DFT results

formula & space group & system & theory & remark & result \\
\hline
monoclinic GeSi$_3$O$_8$ & C2/m, monoclinic & -1% isotropic strain within the (100) plane & PET-OMAD-S (machine-learned potential) & - & elastic strain energy 2.652 meV atom⁻¹; mean in-plane stress σ$_∥$ (positive = tensile) -5.232 GPa \\
SiO2 & P6222 & +1.5% biaxial strain in the (10-10) plane, other dimensions held & Tersoff (force field) & - & elastic strain energy 5.107 meV atom⁻¹; mean in-plane stress σ$_∥$ (positive = tensile) 3.730 GPa \\
C & - & sheet, -0.5% uniaxial strain in its plane, at right angles to a shortest lattice vector & DFT (LDA) & doubtful: the k-mesh, or the interpolation on it, may be too coarse & elastic strain energy 0.399 meV atom⁻¹; σ$_{2D}$ (uniaxial, tensile positive) -1.366 N/m \\
cubic InP & F-43m, cubic & -1.2% isotropic strain within the (110) plane & PET-MAD-S 1.6 (machine-learned potential) & - & elastic strain energy 2.845 meV atom⁻¹; mean in-plane stress σ$_∥$ (positive = tensile) -1.493 GPa \\
Mg3Cd5 & P3m1 & +3% uniaxial strain along [1-100], other dimensions held & MACE-MPA-0 (machine-learned potential) & - & elastic strain energy 2.550 meV atom⁻¹; σ$_{uniaxial}$ (tensile > 0) 1.179 GPa \\
orthorhombic Ga$_3$Al$_3$P$_4$As$_2$ & Pmm2, orthorhombic & +1% [010] uniaxial strain & GFN1-xTB (tight binding) & - & elastic strain energy 0.663 meV atom⁻¹; σ$_{uniaxial}$ (tensile > 0) 0.920 GPa \\
In4Se3S & P3m1 & -2% biaxial strain in the (0001) plane & PBE+D3(BJ) & - & elastic strain energy 6.645 meV atom⁻¹; mean in-plane stress σ$_∥$ (positive = tensile) -1.736 GPa \\
rhombohedral Al$_2$NP & R3m, rhombohedral & +0.5% [1-100] uniaxial strain & DFT (LDA) & - & elastic strain energy 0.105 meV atom⁻¹; σ$_{uniaxial}$ (tensile > 0) 0.508 GPa \\
orthorhombic Si$_2$GeSn & Pmm2, orthorhombic & -0.8% isotropic strain within the (001) plane & DFT (PBEsol) & - & elastic strain energy 1.198 meV atom⁻¹; mean in-plane stress σ$_∥$ (positive = tensile) -0.984 GPa \\
orthorhombic La$_3$Sc & Imm2, orthorhombic & -2.4% [010] uniaxial strain & MACE-MPA-0 (machine-learned potential) & - & elastic strain energy 3.919 meV atom⁻¹; σ$_{uniaxial}$ (tensile > 0) -1.560 GPa \\
cubic antiperovskite Na$_3$OCl & - & biaxially strained by +2% in the (111) plane, cell otherwise fixed & PET-OMAD-S (machine-learned potential) & - & elastic strain energy 3.456 meV atom⁻¹; mean in-plane stress σ$_∥$ (positive = tensile) 1.483 GPa \\
t-ZrO$_2$ & - & +0.75% isotropic strain within the (110) plane & PET-OMAD-S (machine-learned potential) & - & elastic strain energy 1.554 meV atom⁻¹; mean in-plane stress σ$_∥$ (positive = tensile) 2.899 GPa \\
HfZrO4 & P-4m2 & -1.5% biaxial strain in the (001) plane & rev-vdW-DF2 & - & elastic strain energy 9.061 meV atom⁻¹; mean in-plane stress σ$_∥$ (positive = tensile) -8.957 GPa \\
monoclinic LaYNb$_2$O$_8$ & C2, monoclinic & +3.38% shear, axes [001] and [010] & MACE-MPA-0 (machine-learned potential) & - & elastic strain energy 1.936 meV atom⁻¹; τ$_{shear}$ 1.347 GPa \\
Mo4SSe6Te & Pm & +3% uniaxial strain along [010] & PBE+D3(BJ) & - & elastic strain energy 8.572 meV atom⁻¹; σ$_{uniaxial}$ (tensile > 0) 4.514 GPa \\
trigonal K$_3$ClI$_2$ & P-3m1, trigonal & +2.4% isotropic strain within the (11-20) plane & MACE-MPA-0 (machine-learned potential) & - & elastic strain energy 3.166 meV atom⁻¹; mean in-plane stress σ$_∥$ (positive = tensile) 0.503 GPa \\
TaNbAsP & Imm2 & +2.4% biaxial strain in the (001) plane, other dimensions held & PET-OMAD-S (machine-learned potential) & - & elastic strain energy 24.07 meV atom⁻¹; mean in-plane stress σ$_∥$ (positive = tensile) 9.425 GPa \\
NaAlH4 & I41/a & -3% biaxial strain in the (001) plane & PBE+D3 & - & elastic strain energy 3.849 meV atom⁻¹; mean in-plane stress σ$_∥$ (positive = tensile) -1.672 GPa \\
trigonal Pt$_2$HgTe$_3$ & P-3m1, trigonal & -3% isotropic strain within the (0001) plane & MACE-MPA-0 (machine-learned potential) & - & elastic strain energy 13.62 meV atom⁻¹; mean in-plane stress σ$_∥$ (positive = tensile) -2.627 GPa \\
cubic perovskite CsHgF$_3$ & Pm-3m, cubic & +2.4% isotropic strain within the (001) plane & RPBE & - & elastic strain energy 4.081 meV atom⁻¹; mean in-plane stress σ$_∥$ (positive = tensile) 1.380 GPa \\
cubic LaH$_3$ & - & -0.5% [110] uniaxial strain & revPBE & - & elastic strain energy 0.043 meV atom⁻¹; σ$_{uniaxial}$ (tensile > 0) -0.272 GPa \\
orthorhombic FePtPdNi & Pmmm, orthorhombic & -1.5% isotropic strain within the (010) plane & PET-OMat-S (machine-learned potential) & - & elastic strain energy 4.360 meV atom⁻¹; mean in-plane stress σ$_∥$ (positive = tensile) -3.323 GPa \\
rhombohedral CePbGa$_2$O$_6$ & R32, rhombohedral & -0.75% [0001] uniaxial strain & MACE-MPA-0 (machine-learned potential) & - & elastic strain energy 0.464 meV atom⁻¹; σ$_{uniaxial}$ (tensile > 0) -1.624 GPa \\
6H-ZnS & - & -4.5% isotropic strain within the (0001) plane & PET-OMat-S (machine-learned potential) & - & elastic strain energy 40.04 meV atom⁻¹; mean in-plane stress σ$_∥$ (positive = tensile) -7.351 GPa \\